DFT results

TaCl5 on am-SiO2 with a surface Si-CH3 concentration of 4.1×10¹⁴ cm⁻² (coverage 0.69 per nm², intact) was studied in ωB97M-V//r2SCAN+rVV10 (remark: not checked against measurements; one small patch, and a learned potential made the glass), where its adsorbate binding energy Eb (more negative = stronger binding) equals -0.67 eV.

Within RPBE-D3//r2SCAN+rVV10, MgCp2 adsorbed on Si(100)-(2×1), with one OH and one H on each dimer, and every OH on the same side of the row (coverage 0.85 per nm², intact) (remark: not checked against measurements) is found to have an adsorbate binding energy Eb (more negative = stronger binding) of -0.54 eV.

N2O adsorbed on amorphous Al2O3 with 7.2 OH per nm² (coverage 0.90 per nm², intact) was studied in HSE06-D3//r2SCAN+rVV10 (remark: not checked against measurements; one small patch, and a learned potential made the glass; the surface is metastable, as it has a lower form), where its adsorbate binding energy Eb (more negative = stronger binding) equals -0.42 eV.

Within r2SCAN+rVV10, AlMeCl2 adsorbed on Ru(0001), with a quarter layer of O in hcp hollows (2×2) (coverage 0.99 per nm², intact) (remark: not checked against measurements; counts from the monomer, though the vapour can be largely dimers) is found to have an adsorbate binding energy Eb (more negative = stronger binding) of -2.49 eV.

PH3 adsorbed on hydroxylated monoclinic HfO2(-111), with 2.3 terminal OH and 2.3 bridging OH per nm² (coverage 0.76 per nm², intact) was studied in rev-vdW-DF2//r2SCAN+rVV10 (remark: not checked against measurements), where its adsorbate binding energy Eb (more negative = stronger binding) equals -0.67 eV.